formula	space group	system	theory	remark	result
threefold-coordinated Si atom (O_3≡Si•) near the interface of SiO2 on Si(001) (model 2)	-	2.6 Å into the amorphous SiO2 from interface 1, total charge 0, reaction: Si-H + H2O → Si-OH + H2	r2SCAN + harmonic transition-state theory	one path at one site in one model; the products have a lower arrangement; only H's modes are counted; no tunnelling; not checked against measurements	reverse H/D kinetic isotope effect at 125 °C 1.5; reverse H/D kinetic isotope effect at 400 °C 1.7
alpha-alumina	R-3c, No. 167	substitutional Ru impurity at the Al site, total spin moment of 0 μB in the -1 charge state and 1 μB in the -2 charge state	r2SCAN + one-dimensional multiphonon theory with HSE06 coupling	one charge is never the lowest (negative U); from an extrapolated curve; such values missed their lab check badly, and real capture can be far faster	electron trapping cross-section at 300 K, direct multiphonon mechanism, trap charge -1 before capture 4.6e-24 cm²
electron-impact ion-pair formation from gas-phase TiCl3(OSiH3) yielding TiCl3⁻ and rearranged SiH3O⁺	-	-	r2SCAN-D4//ωB97X-D3(BJ)	not checked against measurements	reaction threshold energy from thermochemistry at 0 K 9.39 eV
the reaction CNH* → CN* + H* on Si-terminated hexagonal MoSi2(10-11)	-	-	optB88-vdW//rev-vdW-DF2	not checked against measurements; the surface itself rearranges	reaction energy with each species adsorbed separately -0.11 eV
NH3 adsorbed on hydroxylated monoclinic HfO2(-111), with 2.3 terminal OH, 2.3 bridging OH and 2.3 H2O per nm²	-	coverage 0.76 per nm², intact	RPA@PBEsol//r2SCAN+rVV10	not checked against measurements	adsorption energy (negative if bound) -1.07 eV
clean In0.5Ga0.5P(110) surface	-	reaction AsH3(g) → AsH2* + H* (dissociative adsorption; AsH2 goes to the Ga atom and H to the P atom) at two bonded surface atoms (bare Ga and bare P), 1.36 nm² slab cell	r2SCAN+rVV10	one random arrangement of the alloy	ZPE correction to the activation barrier, relative to the adsorbed state -0.10 eV; ZPE(TS) − ZPE(separated reactants) -0.04 eV; zero-point vibrational energy (ZPVE) correction to the adsorption energy of the reactant before it reacts 0.06 eV; zero-point energy correction to the reaction energy from the separated reactants to the product 0.05 eV
wurtzite GaN	P63mc	Mo on Ga's site	DD-RSH-CAM	-	no-phonon line energy for electron trapping by the defect in charge state +2 2.12 eV; relaxation energy for electron capture in charge state +2 0.65 eV; mean energy of the phonons coupled to electron capture by a center of charge +2 89 meV; lower bound to the Huang-Rhys S factor for electron capture at a centre in charge state +2 7.3; classical ΔEb for nonradiative electron capture at charge +2 0.84 eV; luminescence peak if a centre of charge +2 captures an electron radiatively 1.47 eV
reaction CH3C(CH2)C(CH3)CH3* → dmbd* + H* on Ru/Si-terminated CsCl-type RuSi(110)	-	dmbd: 2,3-dimethylbutadiene	rev-vdW-DF2	-	C-H bond length in the transition state (breaking bond) 1.66 Å; magnitude of the imaginary vibrational wavenumber at the saddle point, slab kept rigid 377 1/cm; net Bader charge on the adsorbate in the activated complex -0.11 e; zero-point energy contribution to the forward activation barrier -0.17 eV
the aqueous cleavage of the Si-N bond of Si(OH)3-NHSiF3 (a cluster model of silicon nitride) by water	-	3 further explicit waters, in pure water, associative path	LC-ωPBE-D3(BJ)/SMD//B3LYP-D4	this method missed its lab check; in ωB97M-V/SMD it lies below a neighboring minimum, so is no barrier from that side	Gibbs activation energy ΔG‡ of TS1 measured from the separate reactants (2 H transfers with formation of the Si-O bond, 25 °C) 78.7 kJ mol⁻¹
OH-terminated amorphous SiO2 (4.1 OH nm⁻²)	-	reaction Ru(dmbd)(CO)3 → Ru(dmbd)(CO)2* + CO (Ru(dmbd)(CO)3 = tricarbonyl(2,3-dimethylbutadiene)ruthenium) at a full inhibitor layer of butylphosphonic acid (bound by BuPO3H2 + OH* → PC4H10O3* + H2O; 3.4 per nm²), less one molecule per cell,, lateral cell area: 1.45 nm²	rev-vdW-DF2//r2SCAN+rVV10	not checked against measurements; from a constrained structure, not a true saddle; one patch of a glass that a learned potential made; the constraint may raise the top; the slab has a lower form; the true top may be higher	transition-state level, with the zero of energy at the separated reactants 2.41 eV; ETS − EIS, with the adsorbed state as initial state (IS) 3.13 eV
the gas-phase reaction GaF(OH)2 → GaF(OH) + OH	-	-	PBE0-D3(BJ)	not checked against measurements	reaction enthalpy for bond cleavage at 298 K 404.5 kJ mol⁻¹; reaction entropy at 298 K and 1 bar 161 J/(mol K)
P substituting for Ti at the (113) twin boundary in C54 TiSi2	-	one solute atom per 0.72 nm², with a the shortest axis and c the longest	DFT (PBEsol)	not checked against measurements; the fracture surfaces are metastable	Rice-Wang ΔW_sep per solute, no solute migration to a better surface site after cleavage (< 0 embrittling) -0.91 eV